Formula & Case & Theory & Remark & Segregation energy referenced to the solute's lowest-energy site in bulk Rh (negative values favor segregation) [eV] \\
\hline
Hf interface diffusion at the Rh(111) ∥ α-Al2O3(0001) CSL interface (Al-terminated) & 3:1 surface unit cells, twist angle 30°, in-plane strain in Al2O3 of -2.2% and -2.2% & PBEsol & the same calculation in r2SCAN missed its lab check; an idealized interface; the cell's two interfaces act on each other across the thin layer & -1.14 \\